Crystal & Space group & System & Theory & Remark & Result & observed \\
\hline
double perovskite Sr2CaTeO6 & - & - & HSE06 & - & theoretical min. direct gap 5.57 eV; D_calc 5.24 g/cm3; E_hull (compound itself excluded from the hull) -32 meV/atom & - \\
Sc3TeS & P2_1/m, #11 & - & r2SCAN & - & elongation of the equilibrium crystal shape 1.04; flatness of the equilibrium crystal habit 1.06; dominant facet family's share of the equilibrium crystal shape (ECS) area 31 %; mean specific surface energy of the Wulff polyhedron 0.877 J/m2; E_f of a 5 nm nanoparticle -1.164 eV atom⁻¹; degree of sphericity of the equilibrium crystal habit 0.93 & - \\
paranatrolite (Na2Al2Si3O10·3H2O) & - & - & r2SCAN & - & compression modulus 50 GPa & - \\
MgTi4N5 & Immm, #71 & - & r2SCAN & - & elastic shear modulus 201 GPa; E 483 GPa & - \\
Tl2HgSiSe4 & I-42m & - & HSE06 with spin-orbit coupling where it matters, averaged at 300 K, over all directions & - & ⟨m_h*⟩ (HSE06) 0.67 mₑ & - \\
Tl2GeS3 & P-1, #2 & - & r2SCAN & - & D_calc 5.75 g/cm3; E_hull (compound itself excluded from the hull) -5 meV/atom; atomisation energy per atom 3.33 eV atom⁻¹ & density 5.66 g/cm³ (triclinic, directly measured density) \\
ε-silver vanadium oxide & - & - & DD-RSH-CAM with spin-orbit coupling & - & theoretical energy by which the lowest direct gap exceeds the band gap with the DD-RSH-CAM functional 0.17 eV & - \\
Ba3Lu4O9 & R32, #155 & - & r2SCAN+rVV10 & - & elastic shear modulus 59 GPa; E 153 GPa & - \\
sodium bismuth sulfide (NaBiS2) & R-3m, #166 & (10-14)-oriented surface & r2SCAN & - & IP 5.0 eV & - \\
Y3Pd (031) & Pnma, #62 & - & r2SCAN & - & γ_surf 1.1 J/m2 & - \\
Zn3WN4 & Pmn21 & - & G0W0 from r2SCAN (with r2SCAN's spin-orbit coupling added) & - & theoretical minimum direct band gap (G0W0+SOC) 4.05 eV; lowest direct bandgap relative to the fundamental bandgap (one-shot GW with spin-orbit interaction) 0.25 eV & - \\
Sc4Ir3Zn & I4/mmm & (112) surface & r2SCAN & - & electron work function 3.5 eV & - \\
Pd5Sn2 & Pnma, #62 & - & r2SCAN & - & D_calc 11.17 g/cm3; E_hull (compound itself excluded from the hull) 26 meV/atom; atomisation energy per atom 4.35 eV atom⁻¹; density of states at the Fermi level 0.25 per eV per atom & - \\
VRh & Cmmm, #65 & - & r2SCAN & - & RMS Fermi velocity v_F,rms 3.80 10⁵ m/s; plasma energy along the a direction 3.07 eV; b-axis plasma energy ħω_p 2.99 eV; ω_p,c 4.36 eV & - \\
Y6Bi17CrO36 & P1, #1 & - & r2SCANh & - & E_form -1.9 eV atom⁻¹ & - \\
Cr5Rh & P4/mmm & neutral Cr vacancy & r2SCAN & - & total magnetic moment difference (cell with one vacancy minus perfect cell) -4.8 μB & - \\
TbAlGe2O7 & P2_1/c, #14 & - & HSE06 & 4f levels left out & theoretical bandgap energy 5.5 eV & - \\
Re2FeSn & F-43m, #216 & - & r2SCAN & - & theoretical bandgap energy 0.0 eV & - \\
Ni2SbTe2 & P63/mmc & - & rVV10 & - & magnetic moment per atom 0.0 Bohr magnetons per atom & - \\
Bi8Se3S9 (001) & P-1, #2 & atoms: as cut & r2SCAN+rVV10 & - & ionization energy (IE) calculated with a semilocal XC functional 5.57 eV; semi-local DFT electron affinity (EA) 4.24 eV & - \\
Ag8InAl7O16 & P-3m1, #164 & - & HSE06 & - & theoretical E_g^SOC 2.64 eV; D_calc 6.42 g/cm3; E_hull (compound itself excluded from the hull) 35 meV/atom & - \\
Mg2SnGeN4 & Pmn21 & - & HSE06 with spin-orbit coupling where it matters, at 300 K & - & electron density-of-states effective mass (HSE06) 0.22 mₑ & - \\
CaNiAl2 & Cmcm & - & r2SCAN & - & average volume per atom 19 Å³/atom & - \\
PrBi7Zr6O24 & P1, #1 & - & HSE06 with spin-orbit coupling where it matters, at 300 K & without spin-orbit coupling & electron density-of-states effective mass (HSE06) 0.74 mₑ & - \\